rev-vdW-DF2 predicts that the band of the Si-H stretch of SiH bonded to three Si (one mode per cell) at the reacting site after the step Si-H* + HfCp(NMe2)3 → Si-Hf(C5H5)(NMe2)2* + HNMe2 on H-terminated Si(100)-(2×1) (one H per dimer atom) (1.2 nm² per periodic cell) (remark: the product may have lower forms) has a d$_{avg}$ of the bonds involved in the stretching mode of 1.509 Å.
r2SCAN+rVV10 predicts that the band of the Si-O stretch of OH bonded to Si (mixed with the motion of the slab's own bonds; the lower in wavenumber of 2 such; one mode per cell) at the reacting site after the step O-H* + SiMe2(NMe2)2 → O-SiMe(NMe2)2* + CH4 on amorphous SiO$_2$ slab bearing 4.1 OH per square nanometer of surface (1.5 nm² per periodic cell) (remark: one small patch, and a learned potential made the glass; the product may have lower forms) has a d$_{avg}$ of the bonds involved in the stretching mode of 1.626 Å, an interatomic force constant along the bond axis, from the Cartesian Hessian of 25.9 eV/Å² and a share of the assigned vibration in the band of 70 %.